We ran transition-state theory on r2SCAN+rVV10 on a single Ru adatom at a close-packed step of Cu(100) (remark: this method missed its lab check on barriers; the adatom is metastable, as it's lower once it enters or rearranges the surface) and found that its hop-over (roll-over) step-descent rate per path at 25 °C is 2.6e-10 s⁻¹, its hop-over (roll-over) step-descent rate per path at 100 °C is 7.6e-06 s⁻¹, its hop-over (roll-over) step-descent rate per path at 250 °C is 0.95 s⁻¹ and its hop-over (roll-over) step-descent rate per path at 400 °C is 640 s⁻¹.
We ran transition-state theory on RPBE with PBEsol's prefactor on an isolated Ru adatom at the B-type step of Ru(0001), triangular microfacet, with every third step-edge site occupied by In (remark: the same calculation in r2SCAN+rVV10 missed its lab check on barriers; the adatom is metastable, as it's lower once it enters or rearranges the surface; functionals disagree on its spin; the added element's arrangement is assumed) and found that its hop-over (roll-over) step-descent rate per path at 25 °C is 1.3 s⁻¹, its hop-over (roll-over) step-descent rate per path at 100 °C is 380 s⁻¹, its hop-over (roll-over) step-descent rate per path at 250 °C is 260000 s⁻¹ and its hop-over (roll-over) step-descent rate per path at 400 °C is 9.6e+06 s⁻¹.
When a single Ag adatom at a close-packed step of Mo(110) is calculated with transition-state theory on r2SCAN+rVV10 (remark: this method missed its lab check on barriers; the slab's magnetism may be an artefact), the hop-over (roll-over) step-descent rate per path at 25 °C is 19000 s⁻¹, the hop-over (roll-over) step-descent rate per path at 100 °C is 650000 s⁻¹, the hop-over (roll-over) step-descent rate per path at 250 °C is 3.6e+07 s⁻¹ and the hop-over (roll-over) step-descent rate per path at 400 °C is 3.4e+08 s⁻¹.
We ran transition-state theory on RPBE with r2SCAN+rVV10's prefactor on an isolated Ir adatom at an Ge-alloyed B-type step edge on Ir(111) (Ge in alternate edge sites) (remark: the same calculation in r2SCAN+rVV10 missed its lab check on barriers; the adatom is metastable, as it's lower once it enters or rearranges the surface; the added element's arrangement is assumed) and found that its hop-over (roll-over) step-descent rate per path at 25 °C is 100 s⁻¹, its hop-over (roll-over) step-descent rate per path at 100 °C is 12000 s⁻¹, its hop-over (roll-over) step-descent rate per path at 250 °C is 2.8e+06 s⁻¹ and its hop-over (roll-over) step-descent rate per path at 400 °C is 5.8e+07 s⁻¹.